Compound & Theory & Nearest-neighbour distance to Mg at the foot of the step [Å] & Magnitude of the Hirshfeld-partitioned spin moment at the step foot [μB] \\
\hline
one Mn adatom at the triangular-microfaceted B step of the Mg(0001) surface & r2SCAN+rVV10 & 2.82 & 4.82 \\